DFT results

At the PBEsol level, β′-AuZn shows a rise of pressure for each kelvin at fixed volume and 300 K by PBEsol of 9.81 MPa/K and a product of the bulk modulus and the squared mean linear expansion at 300 K by PBEsol of 70.0 J/(m³ K²).
According to PBEsol, PmInTe2 (promethium indium telluride) (R-3m, No. 166) has a rise of pressure for each kelvin at fixed volume and 300 K by PBEsol of 1.86 MPa/K and an adiabatic warming under pressure at 300 K by PBEsol of 14.7 K/GPa.
According to PBEsol, Ca2OsH6 (calcium osmium hydride) (Fm-3m, No. 225) has a rise of pressure for each kelvin at fixed volume and 300 K by PBEsol of 3.04 MPa/K.
At the PBEsol level, CaLaAlO4 (I4mm) shows a rise of pressure for each kelvin at fixed volume and 300 K by PBEsol of 5.77 MPa/K.
At the PBEsol level, wurtzite AlP (P63mc, No. 186) shows a rise of pressure for each kelvin at fixed volume and 300 K by PBEsol of 0.75 MPa/K and an absolute value of the mean linear thermal expansion at 300 K by PBEsol of 2.9 10⁻⁶/K.
At the PBEsol level, B2 TlTm shows a rise of pressure for each kelvin at fixed volume and 300 K by PBEsol of 3.34 MPa/K and an adiabatic warming under pressure at 300 K by PBEsol of 9.3 K/GPa.
According to PBEsol, NaBa2BiO (sodium barium bismuth oxide) (P4/mmm, No. 123) has a rise of pressure for each kelvin at fixed volume and 300 K by PBEsol of 2.47 MPa/K and an adiabatic warming under pressure at 300 K by PBEsol of 13.1 K/GPa.
According to PBEsol, L21 AlNbRu2 has a rise of pressure for each kelvin at fixed volume and 300 K by PBEsol of 4.57 MPa/K.
At the PBEsol level, HoAs (holmium arsenide) (Fm-3m, No. 225) shows a rise of pressure for each kelvin at fixed volume and 300 K by PBEsol of 2.47 MPa/K.
At the PBEsol level, ScHfNi2H6 (Amm2) shows a rise of pressure for each kelvin at fixed volume and 300 K by PBEsol of 3.84 MPa/K.
According to PBEsol, MgTl intermetallic (R-3m, No. 166) has a rise of pressure for each kelvin at fixed volume and 300 K by PBEsol of 3.36 MPa/K and an adiabatic warming under pressure at 300 K by PBEsol of 15.1 K/GPa.
At the PBEsol level, PaRe2 intermetallic (I41/amd, No. 141) shows a rise of pressure for each kelvin at fixed volume and 300 K by PBEsol of 3.38 MPa/K and an absolute value of the mean linear thermal expansion at 300 K by PBEsol of 4.7 10⁻⁶/K.